{"compound": "vanadium nitride", "space_group": "P-6m2, no. 187", "system": "Cl bound to the V vacancy", "method": "PBEsol on rescaled r2SCAN geometries", "remark": "not checked against measurements; the lowest interstitial has a host atom off its site, which may take a high barrier to reach; in the undisturbed crystal it would dissolve less, bind to vacancies much more strongly and perhaps move faster; the small cell strains the interstitial, raising its energy", "log10 of the vacancy concentration per host atom required to trap 50% of the Cl at 100 °C": -55.2, "log10 of the vacancy concentration per host atom required to trap 50% of the Cl at 400 °C": -31.0, "log10 of the vacancy concentration per host atom required to trap 50% of the Cl at 800 °C": -19.7}
{"compound": "orthorhombic Sb2Se3", "space_group": "Pnma", "system": "interstitial Si, with the pure elements as reservoirs", "method": "r2SCAN+rVV10 with HSE06 band edges", "remark": "a lower state may be missing; not checked against measurements", "midgap formation energy [eV]": 0.06, "stable charge state q at midgap EF [e]": 2}
{"compound": "amorphous 1:3:2 indium-gallium-zinc oxide", "system": "Zn atom (bonded to 4 O; 3.84 Å from the defect) at an O vacancy holding two H (charge +2; as one H on metal and a hydroxyl; the missing O was bonded to 2 Ga and 2 Zn; nearest metals Zn at 1.5 Å, Ga at 1.9 Å, Zn at 2.2 Å, Ga at 2.3 Å and Ga at 3.3 Å)", "method": "r2SCAN", "remark": "such values missed their lab check; a learned potential made the glass; the sign means little, as η is near 1", "⁶⁷Zn C_Q [MHz]": 29.8, "ηQ": 0.99}
{"compound": "ferroelectric o-phase (Pca21) Hf0.5Zr0.5O2 (001) layer between two grounded Ti-terminated TiN (111) contacts", "system": "8 cation planes thick, ordered alloy, rock-salt TiN strained to fit the film, single domain, polarization counted from cubic fluorite, with Si in place of all the outermost cations at its top interface, polarized away from the top interface", "method": "r2SCAN+rVV10", "remark": "not checked against measurements; an interface reacted; the film became distorted at an interface; the reference film became distorted at an interface", "ΔΦBn (top interface, vs. stoichiometric interface) [eV]": 0.61}
{"compound": "HZO", "space_group": "Pc, no. 7", "system": "Hf-site Ga adjacent to Hf-site Sc, polar orthorhombic phase, Hf and Zr in alternate (001) planes, charge -1, spin 1/2, about C1 symmetry, nucleus: O with 1 Hf at 2.03 Å, 1 Ga at 2.06 Å and 1 Zr at 2.15 Å, 2.52 Å from the atom with the most spin", "method": "HSE06", "remark": "this charge is never the stable one", "smallest-magnitude principal value of the ¹⁷O hyperfine tensor [MHz]": -2.05, "oxygen-17 hyperfine interaction tensor eigenvalue with the middle absolute value [MHz]": -2.38, "¹⁷O HFC principal value Aii (greatest in magnitude) [MHz]": -48.2, "A_iso^core(¹⁷O) [MHz]": 12.8}
{"compound": "CH2CHCH2 on N/Ti-terminated TiN(100)", "method": "RPBE//rev-vdW-DF2", "remark": "the same calculation in rev-vdW-DF2 missed its lab check", "E_form using CH4 gas and H2 gas as references [eV]": 3.47}
{"compound": "bare Ir(111)", "system": "ordered monolayer of the phosphonic acid C6H7O3P (R-PO(OH)2 → RPO3H* + ½ H2, R = phenyl), 4.49 molecules per nm², 2 per cell", "method": "optB88-vdW on rev-vdW-DF2 geometries", "remark": "not checked against measurements; a thicker slab probably binds a little more strongly", "SAM formation energy per molecule vs the unfunctionalized surface and gas-phase precursor (negative if exothermic) [eV]": -1.81}
{"compound": "SiH3CH3* → CH3* + SiH3* on tetragonal MoSi2(112) (Si-terminated) with 4.0 N(CH3)2/nm² preadsorbed", "system": "1.24 nm² cell", "method": "rev-vdW-DF2", "remark": "this method missed its lab check on clean surfaces' barriers; the barrier may be too low, as DFT didn't follow the whole path", "intrinsic activation energy of the surface step, from the adsorbed reactant [eV]": 1.91, "saddle-point energy with respect to the gaseous reactant [eV]": 1.62}
{"compound": "beta-silicon nitride", "system": "Si-site Ge adjacent to Si-site Mg, charge -1, spin 1/2, about Cs symmetry, nucleus: N with 1 Si at 1.73 Å, 1 Ge at 1.82 Å and 1 Mg at 2.00 Å, with the most spin", "method": "HSE06", "isotropic part of the nitrogen-14 hyperfine tensor [MHz]": 25.4, "nitrogen-14 anisotropic hyperfine parameter (A∥ − a)/2 [MHz]": 37.0, "integrated spin magnetization in the atom's Voronoi volume [electrons]": 0.766, "PAW-sphere s spin population of the atom [electrons]": 0.019, "Np↑ − Np↓ in the atom's PAW sphere [electrons]": 0.505}
{"compound": "clean (111) surface of Al", "system": "reaction AlHMe2 → AlMe2* + H* (dissociative adsorption), 1.10 nm² cell", "method": "rev-vdW-DF2//r2SCAN+rVV10", "remark": "r2SCAN+rVV10 missed its lab check on barriers", "activation barrier relative to the adsorbed state [eV]": 0.65, "ETS relative to separated reactants [eV]": -0.46, "reverse barrier [eV]": 0.05}
{"compound": "monoclinic hafnium oxide", "space_group": "P2_1/c, no. 14", "system": "O-site N adjacent to Li at an interstitial site, charge -1, spin 1/2, on the O site with 4 Hf at a mean 2.20 Å, about C1 symmetry, nucleus: O with 1 Li at 2.03 Å and 4 Hf at 2.14 to 2.30 Å, 3.93 Å from the atom with the most spin", "method": "HSE06", "remark": "this charge is never the stable one", "smallest-magnitude principal value of the ¹⁷O hyperfine tensor [MHz]": -2.82, "oxygen-17 hyperfine interaction tensor eigenvalue with the middle absolute value [MHz]": -3.65, "¹⁷O HFC principal value Aii (greatest in magnitude) [MHz]": -14.9, "A_iso^core(¹⁷O) [MHz]": 2.13}
{"compound": "α-cristobalite SiO2(101) with 4.9 single silanols per nm²", "system": "band of the O-H stretch of hydrogen-bonded OH bonded to Si (one mode per cell) at the reacting site before the step O-HfCl(OH)2* + H2O → O-Hf(OH)3* + HCl (earlier: HfCl4 binds at O-H and loses Cl as HCl, then H2O replaces the grafted group's Cl with OH, releasing HCl (twice)), 1.6 nm² cell", "method": "PBEsol", "remark": "not checked against measurements; rough, from few k-points", "IR intensity per cell summed over both in-plane directions [km/mol]": 1600}
{"compound": "amorphous Ga2O3 (a-Ga2O3)", "system": "Ga atom (bonded to 4 O; 3.37 Å from the defect) at interstitial H (charge -1; as H on metal; nearest metals Ga at 1.5 Å, Ga at 2.6 Å, Ga at 3.4 Å, Ga at 3.4 Å and Ga at 3.5 Å)", "method": "HSE06 on r2SCAN geometries", "remark": "such values missed their lab check; a learned potential made the glass; usually not the lowest form at this charge", "⁷¹Ga C_Q [MHz]": -24.9}
{"compound": "gaseous Cu(nacnac)(OH2)", "system": "name: aqua(N,N'-dimethyl-2,4-pentanediiminato)copper", "method": "B2GP-PLYP-D3(BJ)//ωB97X-D3(BJ)", "remark": "not checked against measurements; the ion is at best metastable", "vertical detachment energy (VDE) of the anion as a loosely bound fragment complex [eV]": 0.37}
{"compound": "Pt(111)-electrode/monoclinic HfO2(010)/Pt(111)-electrode structure", "system": "added F atom (bonded to 2 Hf at 2.11 to 2.35 Å with an angle of 144°; 2.4 Å into the monoclinic HfO2(010) from the electrode's outer plane) at F on O's site (2.4 Å into the monoclinic HfO2(010) from the electrode's outer plane) in a stack", "method": "r2SCAN", "remark": "one small model of the interface", "Bader charge on F in the ground state [e]": -0.80, "screening charge (electrons gained) on the core-hole atom in bands within roughly 1 eV of EF": -0.01}
{"compound": "Be at the Σ3 (112)[1-10] symmetric tilt grain boundary in bcc Mo", "system": "substituting on the most compressed Mo site, one solute atom per 0.73 nm²", "method": "r2SCAN", "remark": "this method missed its lab check", "ΔE_seg (bulk Mo substitutional reference, negative = exothermic segregation) [eV]": 0.12}
{"compound": "amorphous Ga-Zn oxide (Ga:Zn = 1:1)", "system": "O atom (bonded to 2 Ga and 2 Zn at 1.85 to 2.08 Å), defect-free, quenched sample 4", "method": "r2SCAN with semicore states", "remark": "such values missed their lab check; a learned potential made the glass", "C_Q(¹⁷O) [MHz]": 2.07}
{"compound": "sphalerite-structure BeO:Mg (50 at.% of cations)", "system": "stress-free, one quasi-random Be24Mg24O48 cell", "method": "r2SCAN", "remark": "not checked against measurements", "ΔE relative to wurtzite [meV per formula unit]": 75.8}
{"compound": "amorphous ternary oxide containing gallium and zinc in a mole ratio of 1 to 5", "system": "Zn atom (with a share of the trapped electrons; neighbours O at 2.05, 2.08, 2.18 and 2.42 Å; nearest metal Zn at 2.65 Å; 1.62 Å from the defect) at an O vacancy with one H 2.4 Å away (charge -1; as H on metal; the missing O was bonded to 4 Zn; the metals nearest to the vacant site are Zn at 1.6 Å, Zn at 1.6 Å, Zn at 1.8 Å, Zn at 2.3 Å and Zn at 3.2 Å)", "method": "r2SCAN", "remark": "not checked against measurements; a learned potential made the glass; the structure isn't a minimum in HSE06; it may ionize in a larger cell; metals trap two of the electrons, and in HSE06 such forms are almost never as stable as charge +1; without the cell's charged background, about 0.2 eV higher per unit of positive charge; with the core hole its sign may differ", "initial-state Zn 1s core-level shift (CLS) from the mean Zn binding energy in the defect-free film [eV]": 0.56, "Zn 1s binding energy shift in the initial-state approximation, relative to the same atom without the defect [eV]": 0.75}
{"compound": "[Sn(OH)6]²⁻ + C2H5NO2 ⇌ [Sn(C2H4NO2)(OH)5]²⁻ + H2O in water", "system": "ligand, in any protonation state: glycinate", "method": "PBE0-D3(BJ)/SMD//B3LYP-D4 with 12 explicit outer waters", "remark": "not checked against measurements, and ωB97M-V/SMD's mean absolute error on binding constants is 2.5 log units", "logarithmic equilibrium constant log K at 25 °C": 0.4}
{"compound": "amorphous ternary oxide containing indium and zinc in a mole ratio of 1 to 2", "system": "In atom (bonded to 5 O at 2.07 to 2.31 Å), defect-free, quenched sample 6", "method": "LAK on r2SCAN geometries", "remark": "such values missed their lab check, which had only other elements; a learned potential made the glass; the sign means little, as η is near 1", "nuclear quadrupole interaction constant C_Q(¹¹⁵In) [MHz]": -188}
{"compound": "amorphous In-Ga-Zn oxide (In:Ga:Zn = 10:1:1)", "system": "In atom (neighbours O at 2.16, 2.16, 2.18, 2.19, 2.27 and 2.42 Å; nearest metal In at 3.22 Å; 6.21 Å from the defect) at an O vacancy holding one H (charge 0; as H on metal; the missing O was bonded to 2 In and 1 Ga; nearest metals Ga at 2.1 Å, In at 2.4 Å, In at 2.8 Å, In at 3.2 Å and In at 3.5 Å)", "method": "r2SCAN", "remark": "not checked against measurements; a learned potential made the glass; it may ionize in a larger cell; this method's Ga and In couplings were 30 to 70% too small in two measured radicals; the isotropic part lacks core polarization; this form is never the stable one in HSE06", "isotropic hyperfine interaction with the indium-115 nucleus [MHz]": 114, "smallest-magnitude principal value of the ¹¹⁵In hyperfine tensor [MHz]": 112, "¹¹⁵In A-tensor principal value (middle by absolute value) [MHz]": 112, "¹¹⁵In hyperfine coupling tensor principal component (largest in magnitude) [MHz]": 119}
{"compound": "a shorted capacitor of polar (Pca21) Hf0.5Zr0.5O2 (001) between Rh(001) electrodes", "system": "8 cation planes thick, ordered alloy, fcc Rh strained to fit the film, abrupt single-domain model, polarization counted from cubic fluorite", "method": "TASK on r2SCAN+rVV10 geometries", "remark": "not checked against measurements; the electrode is strained by up to 6.2%; an electrode reconstructed", "E⊥ in the film (normal to the film plane, negative if opposing P) [MV/cm]": 4.1}
{"compound": "NbAl3", "space_group": "I4/mmm", "system": "D022 structure, in shear on (010) along [100], other stresses relaxed", "method": "r2SCAN", "bond length d of the most stretched Al–Al pair at a shear strain of 31.5% [angstrom]": 3.298}